Simulation summary

L10 PdPt (-1% biaxial strain in the (001) plane) was studied in PBEsol, where its perpendicular strain ε⊥ along the (001) normal equals 1.441 %.